CO on the Si-terminated (10-12) surface of NbSi2 precovered with 11.7 O/nm², slab cell with a surface area of 1.53 nm²; rev-vdW-DF2 (remark: the surface itself rearranges; the layer rearranges into a higher form than its reference, and a lower one may exist; the layer has a lower arrangement that the search missed; may include a further rebuilding of the surface); closest C(ads)–Nb(surf) contact 2.11 Å; d(C–O) in the adsorbate 1.16 Å